DFT results

Q: What does r²SCAN+rVV10 give for MoO2Cl2 adsorbed on a full inhibitor layer of (dimethylamino)trimethylsilane (bound by SiMe3(NMe2) → SiC5H14N* + H*; 2.7 per nm²), less one molecule per cell, on bare CoSi2(111), ending in a Si-Co-Si trilayer (1.10 nm² cell) (remark: not checked against measurements)?
A: The adsorption energy for molecular (undissociated) adsorption, negative if favourable is -2.81 eV.

Task: estimate the r²SCAN+rVV10 result for trihydrido(trimethylamine)aluminium adsorbed on a full inhibitor layer of (dimethylamino)trimethylsilane (bound by SiMe3(NMe2) → SiC5H14N* + ½ H2; 1.9 per nm²) on bare (0001) face of ruthenium (1.57 nm² cell) (remark: not checked against measurements; it binds more strongly between the inhibitors).
Answer: adsorption energy for molecular (undissociated) adsorption, negative if favourable -0.44 eV

Task: estimate the rev-vdW-DF2//r²SCAN+rVV10 result for tricarbonyl(trimethylenemethane)ruthenium adsorbed on a full inhibitor layer of (dimethylamino)trimethylsilane (bound by SiMe3(NMe2) → SiC3H9* + C2H6N*; 1.2 per nm²) on (2×1) oxygen-covered W(110) surface (½ ML in threefold sites) (1.70 nm² cell) (remark: not checked against measurements; the inhibitors move aside, over an unknown barrier).
Answer: adsorption energy for molecular (undissociated) adsorption, negative if favourable -0.45 eV

Q: What does r²SCAN+rVV10 give for bis(N,N'-diisopropylacetamidinato)manganese adsorbed on clean TiN(100) surface (1.78 nm² cell) (remark: not checked against measurements)?
A: The adsorption energy for molecular (undissociated) adsorption, negative if favourable is -2.58 eV.